Calculated properties

CdIn2SiO6 (space group R3) | HSE06 hybrid DFT (remark: doubtful) | hole mass (harmonic mean over directions): 1.485 m_e